Simulation summary

We ran r2SCAN on HSE06 geometries on the O-O pair (O_i–O_i) in quartz (SiO2) in P3_221, no. 154 (charge -1, spin 1/2, about C1 symmetry, nucleus: Si with 5 O at 1.63 to 2.03 Å, 2.03 Å from the atom with the most spin) and found that its Voronoi atomic spin population ρ is -0.002 electrons.